Calculated properties

Calculations on BaSrBiTaO6 [Cm] with PBEsol (remark: doubtful: the cell and its end members may not have kept one structure) yield an energy of mixing from Ba2BiTaO6 and Sr2BiTaO6 in the C2/m structure of 4.301 meV/atom.